Simulation summary

fluorinated m-HfO2(-111) at a coverage of 18.3 F atoms nm⁻², surface Hf atom (bonded to 4 F and 4 O; 2.2 Å below the adsorbate-free surface's top heavy atom) beside intact adsorbed Mo(CO)6, at a coverage of 0.76/nm² by HSE06 ΔSCF on r²SCAN+rVV10 geometries (remark: its lab check passed, but had no case like this; the surface is metastable, as it has a lower form; a bond of the surface opens; less sure, as electrons probably drifted into a level that the hole pulls down; less sure for a transition metal in a compound) -> XPS chemical shift of Hf 4f7/2 from the substrate component 0.98 eV
(101) surface of α-cristobalite SiO2 bearing 2.4 trimethylsiloxy and 2.4 OH groups per square nanometer, Hf atom (in Cl3Hf; bonded to 3 Cl, and to O of the surface) of the adsorbed product of the step O-H* + HfCl4 → O-HfCl3* + HCl, at a coverage of 0.61/nm² by PBEsol ΔSCF on r²SCAN+rVV10 geometries (remark: not checked against measurements; one of several forms of this termination; the product may have lower forms; less sure for a transition metal in a compound) -> Hf 4f7/2 core-level shift with respect to Hf bound to 4 Cl atoms in gaseous HfCl4 -1.58 eV
bare a-Al2O3, Hf atom (bonded to 4 Cl, and to 2 O of the surface) of intact adsorbed HfCl4, at a coverage of 0.90/nm² by r²SCAN ΔSCF on r²SCAN+rVV10 geometries (remark: not checked against measurements; one small patch, and a learned potential made the glass; at best metastable, as a reacted form is lower; less sure for a transition metal in a compound) -> Hf 4f7/2 core-level shift with respect to Hf bound to 4 Cl atoms in gaseous HfCl4 -1.02 eV, Hf 4f7/2 binding-energy shift excluding final-state relaxation, relative to Hf coordinated to 4 Cl in gaseous HfCl4 -0.07 eV, screening contribution to the Hf 4f7/2 binding energy shift with respect to Hf bound to 4 Cl atoms in gaseous HfCl4 -0.95 eV
hydroxylated anatase TiO2(001), with 4.7 terminal OH per nm², Hf atom (in Cl3Hf; bonded to 3 Cl, and to 2 O of the surface) of the adsorbed product of the step O-H* + HfCl4 → O-HfCl3* + HCl, coverage 0.78 per nm² by PBEsol ΔSCF on r²SCAN+rVV10 geometries (remark: not checked against measurements; the real surface's full reconstruction is left out; the product may have lower forms; less sure for a transition metal in a compound) -> Hf 4f7/2 core-level shift with respect to Hf bound to 4 Cl atoms in gaseous HfCl4 -1.95 eV
Si(100)-(2×1), with one H on each dimer atom, Hf atom (in C9H24HfN3; bonded to 3 N, and to Si of the surface) of the adsorbed product of the step Si-H* + Hf(NEtMe)4 → Si-Hf(NEtMe)3* + HNEtMe, coverage 0.85 per nm² by HSE06 ΔSCF on r²SCAN+rVV10 geometries (remark: not checked against measurements; the product may have lower forms; less sure for a transition metal in a compound) -> Hf 4f7/2 core-level shift with respect to Hf bound to 4 N in gas-phase TEMAH -0.14 eV
bare CoSi2(111), ending in a Si-Co-Si trilayer, Hf atom (bonded to 4 Cl, and to Co and 2 Si of the surface) of intact adsorbed HfCl4, coverage 0.91 per nm² by r²SCAN ΔSCF on r²SCAN+rVV10 geometries (remark: not checked against measurements; at best metastable, as a reacted form is lower; less sure for a transition metal in a compound) -> ΔBE(Hf 4f7/2) vs. Hf bonded to 4 Cl in gas-phase HfCl4, after adding the work function Φ of the adsorbate-free surface -2.94 eV, initial-state component of the Hf 4f7/2 XPS chemical shift with respect to Hf coordinated by 4 Cl in gaseous HfCl4, after addition of the adsorbate-free substrate's work function -0.16 eV, core-hole relaxation component of the hafnium 4f7/2 binding energy shift relative to Hf bonded to 4 Cl in an isolated HfCl4 molecule, vacuum-aligned by adding the work function of the adsorbate-free slab -2.78 eV
bare bixbyite In2O3(111), Hf atom (in Cl3Hf; bonded to 3 Cl, and to 2 O of the surface) of the adsorbed product of the step HfCl4 → HfCl3* + Cl*, coverage 0.56 per nm² by HSE06 ΔSCF on r²SCAN+rVV10 geometries (remark: not checked against measurements; the product may have lower forms; less sure for a transition metal in a compound) -> Hf 4f7/2 core-level shift with respect to Hf bound to 4 Cl atoms in gaseous HfCl4 -2.65 eV
β-Si3N4(0001) surface with 6.0 NH2 and 6.0 NH groups per nm², Hf atom (in C2H11AlHfN3; bonded to 3 N, and to 4 N of the surface) of the adsorbed product of the step Hf-N-H* + AlMe3 → Hf-N-AlMe2* + CH4 (earlier: HfCl4 binds at N-H and loses Cl as HCl, then NH3 replaces the grafted group's Cl with NH2, releasing HCl (three times)), at a coverage of 0.67/nm² by HSE06 ΔSCF on r²SCAN+rVV10 geometries (remark: not checked against measurements; the product may have lower forms; less sure for a transition metal in a compound) -> Hf 4f7/2 core-level shift with respect to Hf bound to 4 Cl atoms in gaseous HfCl4 -5.22 eV
pristine ruthenium (0001) substrate, Hf atom (bonded to 4 N, and to 2 Ru of the surface) of intact adsorbed Hf(NEtMe)4, at a coverage of 0.63/nm² by PBEsol ΔSCF on r²SCAN+rVV10 geometries (remark: not checked against measurements; less sure for a transition metal in a compound) -> core-level Hf 4f7/2 binding-energy shift (relative to Hf bonded to 4 N in gaseous Hf(NEtMe)4, after adding the adsorbate-free surface's work function) 0.28 eV
pristine molybdenum (110) substrate, Hf atom (in C6H18HfN3; bonded to 3 N, and to 2 Mo of the surface) of the adsorbed product of the step Hf(NMe2)4 → Hf(NMe2)3* + NMe2*, at a coverage of 0.89/nm² by PBEsol ΔSCF on r²SCAN+rVV10 geometries (remark: not checked against measurements; the product may have lower forms; less sure for a transition metal in a compound) -> core-level Hf 4f7/2 binding-energy shift (relative to Hf bonded to 4 N in gaseous Hf(NMe2)4, after adding the adsorbate-free surface's work function) -0.41 eV